{"formula": "ThTe2Br2", "sg": "P-1, triclinic", "xc": "r2SCAN+D4", "magnetization M [Bohr magnetons per atom]": 0.00}
{"formula": "Y4SiCl6", "sg": "Pbam, orthorhombic", "xc": "r2SCAN+rVV10", "magnetization M [Bohr magnetons per atom]": 0.00}
{"formula": "BiPbCdTa", "sg": "P4/nmm, tetragonal", "xc": "r2SCAN", "magnetization M [Bohr magnetons per atom]": 0.00}
{"formula": "PtNaH3", "sg": "Pm-3m, cubic", "xc": "PBEsol, harmonic", "softest optical mode frequency at q = 0 in GGA-PBEsol (negative if unstable) [cm⁻¹]": 165, "PBEsol maximum zone-center phonon frequency without the nonanalytic term [cm⁻¹]": 1351, "PBEsol-calculated frequency of the lowest-lying cell-doubling phonon (negative for an unstable mode) [cm⁻¹]": 74, "most negative phonon frequency (PBEsol, 0 if no imaginary modes) [cm⁻¹]": 0, "ω_max (PBEsol phonons) [cm⁻¹]": 1559, "centroid of the PBEsol phonon density of states [cm⁻¹]": 613}
{"formula": "Zn2PN3", "sg": "Cmc21", "xc": "r2SCAN", "magnetization M [Bohr magnetons per atom]": 0.00}
{"formula": "BeSiP2", "sg": "I-42d, tetragonal", "xc": "r2SCAN", "mh* along the heaviest direction [m_e]": 0.43, "vertical energy spacing from the valence band edge to the next band below [eV]": 0.01, "minimum energy separation to the next conduction band for states near the CBM [eV]": 0.00, "minimum splitting between the top two valence bands near the VBM [eV]": 0.00, "absolute CBM offset between spin channels [eV]": 0.00, "absolute VBM offset between spin channels [eV]": 0.00}
{"formula": "ZnBN", "sg": "P-3m1, trigonal", "xc": "r2SCAN+rVV10", "magnetization M [Bohr magnetons per atom]": 0.00}
{"formula": "Co2LaB2", "sg": "I4/mmm, tetragonal", "xc": "phonons alone in PBEsol, at 300 K", "electron mean free path at 300 K [nm]": 7.4}
{"formula": "AgNaCl2", "sg": "P4/mmm, tetragonal", "xc": "r2SCAN", "cell volume per atom [Å³ per atom]": 21.6}
{"formula": "NbBiBa2O6", "sg": "Fm-3m, cubic", "xc": "r2SCAN", "formation enthalpy [eV atom⁻¹]": -2.68}
{"formula": "Ga2MgSiN4", "sg": "I-42m, tetragonal", "xc": "r2SCAN", "mh* along the heaviest direction [m_e]": 1.65, "vertical energy spacing from the valence band edge to the next band below [eV]": 0.66, "minimum energy separation to the next conduction band for states near the CBM [eV]": 0.56, "minimum splitting between the top two valence bands near the VBM [eV]": 0.48, "absolute CBM offset between spin channels [eV]": 0.00, "absolute VBM offset between spin channels [eV]": 0.00}
{"formula": "double perovskite CaBa2TeO6", "xc": "r2SCAN+rVV10", "magnetization M [Bohr magnetons per atom]": 0.00}
{"formula": "In2CdPtBa", "sg": "I4mm, tetragonal", "xc": "r2SCAN", "cell volume per atom [Å³ per atom]": 26.8}
{"formula": "NbO2(OCN)", "sg": "Cm", "xc": "r2SCAN", "static εr": 17.4}
{"formula": "NaTe", "sg": "P63/mmc, hexagonal", "xc": "r2SCAN", "calculated density [g/cm^3]": 3.87, "energy relative to the most stable decomposition products [meV atom⁻¹]": 32, "cohesive energy per atom [eV atom⁻¹]": 2.51, "density of states at the Fermi level [per eV per atom]": 0.46}
{"formula": "Ge2Sb2Te5", "sg": "P3m1, trigonal", "xc": "HSE06", "computed electronic band gap [eV]": 0.37, "expt.": "Ge2Sb2Te5 (amorphous): optical gap 0.7 eV (Tauc gap, r = 2, approximate, Tauc plot)"}
{"formula": "CsAgZrTe3", "sg": "Cmcm", "xc": "r2SCAN", "magnetization M [Bohr magnetons per atom]": 0.00}
{"formula": "Rh2ScGe2", "sg": "I4/mmm, tetragonal", "xc": "r2SCAN", "maximum zone-center phonon frequency without the nonanalytic correction [cm⁻¹]": 310, "wavenumber of the softest optical phonon [cm⁻¹]": 117, "in-phase vibration frequency of Sc and its periodic replicas [cm⁻¹]": 119}
{"formula": "NaK2BF6", "sg": "Fm-3m, cubic", "xc": "r2SCAN", "remark": "without LO-TO splitting", "highest-frequency Γ mode without LO–TO splitting [cm⁻¹]": 600}
{"formula": "CuLuCs2Br6", "sg": "Fm-3m, cubic", "xc": "r2SCAN", "ε∞": 3.66, "wavenumber of the softest optical phonon [cm⁻¹]": 27, "frequency of the highest optical mode at the Γ point (LO–TO splitting included) [cm⁻¹]": 184, "local-mode frequency of copper with the rest of the lattice clamped [cm⁻¹]": 49}
{"formula": "NaInSeS", "sg": "R3m", "xc": "HSE06", "computed Eg^dir [eV]": 2.28, "calculated density [g/cm^3]": 4.59, "energy relative to the most stable decomposition products [meV atom⁻¹]": 21}
{"formula": "ZnLi2Sb", "sg": "Fm-3m, cubic", "xc": "r2SCAN+rVV10", "formation enthalpy [eV atom⁻¹]": -0.37}
{"formula": "Ge2Sb2Se3S2", "sg": "P-3m1, trigonal", "xc": "optB86b-vdW", "formation enthalpy [eV atom⁻¹]": -0.25}
{"formula": "Tl5Se4", "sg": "P-3m1, trigonal", "xc": "r2SCAN", "magnetization M [Bohr magnetons per atom]": 0.00}